Formula; Symmetry; Functional; Remark; Effective mass of electrons [m_e]
InScSe₃; P2₁/m; HSE06; -; 0.24
BiAuO₂; C2/m; PBEsol; -; 0.27
ZnBeTe₂; I4̄2d; WC; -; 0.34
ZnBe₆S₂Se₅; R3m; PBEsol; -; 0.36
Sn₃Se₃S₂Te; P1; r2SCAN+rVV10; doubtful; 0.33
Li₂RbF₃; I4/mmm; LDA; -; 0.56
HgZn₃Mg₂O₆; C2; r2SCAN+D3(BJ)-ATM; -; 0.23
Cd4ZnS2Se3; Imm2; r2SCAN; -; 0.12
InAuHf; F4̄3m; TASK; -; 0.39
In₂YNaCl₆; R3; HSE06; doubtful; 0.69
SnHfMg₄O₈; F4̄3m; revTPSS; -; 0.30
CsRbS; P42/mmc; PBEsol; -; 0.34
InCd₂LiTe₂Se₂; Fmm2; r2SCAN; -; 0.16
GaBa₃O₄F; I4/mcm; PBEsol; -; 0.40
YLi₅O₄; C2/m; r2SCAN+D3(BJ); -; 0.72
Hf₂CN₄; P3̄m1; r2SCAN; -; 0.90
TlScSSe; P6̄m2; r2SCAN; doubtful; 0.47
Te₄SbAs₃I₄; Cm; LDA; -; 0.22
magnesium orthogermanate; P3̄m1; LDA; -; 0.37
Y4Cu4O4SSe3; P4mm; optB86b-vdW; -; 0.27
half-Heusler RuZrTe; -; revTPSS; -; 0.56
Mg4SSe2Te; P-4m2; r2SCAN; -; 0.23
Bi₂BaO₆; P3̄1m; PBEsol; -; 0.44
PtPdSr₂H₈; C2/m; N12; -; 0.32